compound	symmetry	case	method	remark	result
[VO(HO2)(O2)(H2O)2] (solvent: water)	-	pentagonal bipyramidal, singlet, ligand bound by 3 O and 1 OH, protonated at coordinated O; ligand, in any protonation state: peroxide	B3LYP-D4/C-PCM with 12 explicit outer waters	a species may have a lower form	average distance between V and the ligand's coordinating O 1.868 angstrom; mean bond length from V to the ligand's OH 2.023 Å; average V=O bond length 1.598 angstrom; average vanadium–water bond length 2.231 angstrom; count of donated hydrogen bonds to outer-sphere water 5; no. of H-bonds accepted from outer H₂O 4
[Ga(NCS)(H2O)5]2+ cation in aqueous media	-	octahedral, singlet, ligand bound by 1 N; ligand, in any protonation state: thiocyanate	B3LYP-D4/C-PCM with no outer waters	-	highest harmonic vibrational frequency 3791 cm⁻¹
non-crystalline In–Ga–Zn oxide with [In]:[Ga]:[Zn] = 3:1:1	-	In atom (neighbours O at 2.11, 2.15, 2.18 and 2.19 Å; nearest metal Zn at 2.96 Å; 2.11 Å from the defect) at an O vacancy holding one H (charge 0; as H on metal; the missing O was bonded to 3 In; nearest metals In at 1.9 Å, In at 2.1 Å, In at 2.5 Å, Zn at 2.6 Å and In at 3.6 Å)	LAK on r2SCAN geometries	a learned potential made the glass; this form is never the stable one in HSE06	s-orbital spin population in the atom's PAW sphere 0.059 electrons; p-projected spin density integrated over the atomic PAW sphere 0.071 electrons; d contribution to the atomic spin moment inside the PAW sphere 0.006 electrons
an isolated pair of neutral Se and I atoms	-	lowest electronic state found, relative to the separate atoms	scalar-relativistic Hartree-Fock	not checked against measurements	interaction potential at an internuclear distance of 0.7 Å 899.8 eV; interaction potential at an internuclear distance of 0.8 Å 549.7 eV; interaction potential at an internuclear distance of 0.9 Å 341.2 eV; interaction potential at an internuclear distance of 1 Å 219.8 eV; interaction potential at an internuclear distance of 1.1 Å 146.3 eV; interaction potential at an internuclear distance of 1.2 Å 99.44 eV
gaseous ReO2(OMe)⁺	-	doublet, cation of: methoxodioxorhenium	ωB97X-D3(BJ)	-	E_ZPE 1.323 eV; lowest harmonic wavenumber ν̃_min 57 cm⁻¹; highest harmonic vibrational frequency 3219 cm⁻¹
zinc blende carborundum	-	Cd_Si center, defect conc. 1E20/cm3, q = +1, 3 unpaired e⁻, excl. free-carrier scattering	PBEsol (partly with r2SCAN force constants) + T-matrix and Boltzmann transport	the same calculation in r2SCAN missed its lab check on dopants that give free carriers; the defect's scattering is probably a little low; leaves out scattering by the defect's spin or reorientation; may not be converged in the phonon mesh; from a small supercell, whose images affect the defect strongly; sensitive to a small gap between the defect's levels	lattice thermal conductivity (T = 300 K, boundary mean free path Λb = 20 nm) 28.8 W/(m·K); lattice thermal conductivity (T = 300 K, boundary mean free path Λb = 100 nm) 61.4 W/(m·K); lattice thermal conductivity (T = 300 K, boundary mean free path Λb = 1000 nm) 95.8 W/(m·K)
indium gallium zinc oxide	P2/m, monoclinic	Ir_Ga center, cation-ordered cell, M = 1 μB at charge +3, M = 0 μB at charge +2	DD-r2SCAN	-	charge-state transition level (2+/3+) referenced to the VBM 0.52 eV; charge-state transition level (2+/3+) under the CBM 3.56 eV
the gas-phase reaction WH6 + NH3 → WH5(NH2) + H2	-	-	ωB97M-V//PBE0-D3(BJ)	not checked against measurements	ΔH_298K for the reaction -107.9 kJ/mol; reaction Gibbs free energy at 298 K and 1 bar -102 kJ/mol; reaction Gibbs free energy at 500 K and 1 bar -99 kJ/mol; reaction Gibbs free energy at 700 K and 1 bar -97 kJ/mol